Computed values

amorphous InGaZnO4 of low density (4.75 g/cm³), O atom (neighbours Ga at 1.84 Å (which has 4 O), In at 2.08 Å (5 O), In at 2.13 Å (5 O)), defect-free, quenched sample 4
functional: r²SCAN ΔSCF
remark: not checked against measurements; a learned potential made the glass
O 1s BE shift vs. mean O BE of the defect-free film: -0.17 eV